Simulation summary

crystal; symmetry; theory; V/N [Å³/atom]
BaO₃Pd; Pm3̄m, cubic; GGA-PBEsol; 13.1